DFT results

According to Boltzmann equation in r²SCAN, RaPo [Fm3̄m] (temperature: 300) has a r²SCAN-calculated mean κph at room temperature of 5.05 W/(m·K), a minimum over directions of the lattice thermal conductivity κl at room temperature from r2SCAN Boltzmann transport of 5.05 W/(m·K), a highest-to-lowest directional ratio of lattice thermal conductivity κl at room temperature obtained by solving the BTE with r2SCAN force constants of 1.00, an average phonon linewidth-to-frequency ratio at room temperature from the Boltzmann transport equation with r2SCAN of 1.14 % and an off-diagonal fraction κOD/κL at room temperature (BTE, r2SCAN) of 0.61 %.
At the hybrid DFT (HSE06) level, Cu3Au3Sn4Si6P12 [R3m] shows a V/N of 19.0 Å^3/atom.
At the HSE06, on the structure from r²SCAN+rVV10, of the electrons alone, at long wavelengths level, Mo3Te2Se4 [Cm] shows a HSE06 birefringence of 1.421 and a n_HSE06 of 3.643.
According to DFT (PBEsol), the lithium tungsten oxide Li₄W₃O₈ [R3m] has a bulk modulus of 140 GPa.
At the r²SCAN+U level, Cr₂₀O₂₉S [C2] shows a maximum on-site magnetic moment of 2.42 μ_B, a saturation magnetisation μ_0M_s of 0.00 T and a lowest energy among non-FM spin configurations, referenced to FM of -45 meV per magnetic atom.
At the r²SCAN+rVV10 level, the (0001) surface of CuSiPS [R3m] (remark: may be polar) shows a surface energy of 0.83 J m-2.
According to DFT (r2SCAN), the tin oxide Sn₂O [Imma] has a calculated bandgap energy of 0.00 eV.
At the a learned potential, on a structure that the potential relaxed and DFT didn't level, the Nb-Ni compound Nb₂Ni [Fd3̄m] shows an equilibrium volume V0 from ML force field relaxation only (no DFT relaxation) of 15.62 Å^3/atom, a formation energy from a machine-learning potential on its own relaxed structure without DFT relaxation of -0.005 eV atom⁻¹ and an energy relative to competing phases from a machine-learning potential, on a geometry optimized with the potential but not with DFT of 146 meV atom⁻¹.